First-principles data

| compound | space group | case | theory | remark | result |
|---|---|---|---|---|---|
| clean (100) facet of TiN | - | ordered monolayer of the alcohol C4H10O (R-OH → RO* + ½ H2, R = butyl), molecular coverage 3.74 nm⁻², 1 per periodic cell | optB88-vdW on rev-vdW-DF2 geometries | this kind of calculation missed its lab check; such changes were mostly too negative; noisy by about 0.05 eV | overlayer-induced change in work function ΔW 0.05 eV |
| the gas-phase protolysis WH3Cl2 + H2 → WH4Cl + HCl | - | - | collision-limit rate theory on PBE0-D3(BJ)//ωB97X-D3(BJ) | the same calculation in ωB97M-V missed its lab check on rates; no saddle was found, and the real rate may be far lower; a second search found a slower path, over a saddle; strong spin-orbit coupling is left out | log10 rate constant (upper bound, cm3 molecule-1 s-1, 100 °C, high-P limit) -27.5; log10 rate constant (upper bound, cm3 molecule-1 s-1, 200 °C, high-P limit) -23.3; log10 rate constant (upper bound, cm3 molecule-1 s-1, 300 °C, high-P limit) -20.6; log10 rate constant (upper bound, cm3 molecule-1 s-1, 400 °C, high-P limit) -18.7 |
| In-Ga-Zn oxide (amorphous, 1:3:6 metal atomic ratio) | - | O atom (bonded to 1 Ga and 3 Zn; 2.57 Å from the defect) at an O vacancy (charge 0; the missing O was bonded to 1 In, 1 Ga and 2 Zn; nearest metals Zn at 1.6 Å, Zn at 1.7 Å, In at 2.2 Å, Ga at 2.4 Å and Zn at 2.8 Å) | DFT (r2SCAN) | such values missed their lab check; a learned potential made the glass; the sign means little, as η is near 1 | NQCC C_Q for ¹⁷O -2.39 MHz; η (EFG) 0.97 |
| Ga:CdS in the wurtzite (P6₃mc) phase at [Ga] = 1.2×10²¹ cm⁻³ (6.25% of the Cd sites) | - | periodically repeated neutral impurity, at the pure host's r2SCAN+rVV10 lattice constants, SOC not included | HSE06 on r2SCAN geometries | this method missed its lab check | BM shift (undoped host, RBA, same electron density n) 1.634 eV; rigid-band electron optical effective mass of the undoped host at equal carrier density 0.481 m_0; unscreened intraband plasma energy ħω_p of the dopant-free host with the Fermi level rigidly shifted to the same electron density 1.89 eV |
| bare CuO(111) | - | reaction Cu(acnac)* + Hacnac(g) → Cu(acnac)2* + H* (on O) (acnac = 4-iminopent-2-en-2-olate) at a top Cu atom (originally bonded to 3 O), 1.39 nm² cell | HSE06-D3(BJ)//r2SCAN+rVV10 | not checked against measurements; a state may be metastable; another spin state is close in energy; includes a change of distant moments; its electronic state is in doubt; r2SCAN+rVV10 distorts this crystal's cell | ligand-uptake reaction energy -0.90 eV |
| tetragonal rutile SnO2 | - | Cd_{Sn} defect, M_tot = 1 μ_B at q = -1, M_tot = 0 μ_B at q = -2 | r2SCAN + one-dimensional multiphonon theory with HSE06 coupling | such values missed their lab check badly, and real capture can be far faster | electron capture cross-section σn at 300 K via direct multiphonon emission, defect charge q = -1 before capture 4.5e-18 cm² |
| C | Fd-3m | Mg on C's site next to interstitial H, in its lowest form at each charge | hybrid DFT (HSE06) | the spin is unsure | ε(+/0) − Ev 1.16 eV; d(ET − EV)/dp, +1/0 level -2 meV/GPa; pressure coefficient of the (+1/0) transition level relative to the conduction band, as depth below the CBM 7 meV/GPa |
| amorphous carbon-doped silicon oxide (SiCOH) with a methyl/Si molar ratio of one third (represented by Si30C10O55H30) | - | reaction Si-CH3 + H2S → Si-SH + CH4 of one molecule with one Si-CH3 bond, a single 1.84 Å bond, picked for its low TS energy, between the attacked Si (bound to 3 O, 1 C) and the leaving C (bound to 3 H, 1 Si, angles to the bond 111°, 111°, 111°) | r2SCAN+rVV10 | this method missed its lab check on reaction energies; the glass is a bond-switching model | ΔG of reaction with the byproduct outgassed at 25 °C, 1 bar per gas -0.52 eV; ΔG of reaction with the byproduct outgassed at 400 °C, 1 bar per gas -0.45 eV; ΔG of reaction with the byproduct outgassed at 900 °C, 1 bar per gas -0.35 eV |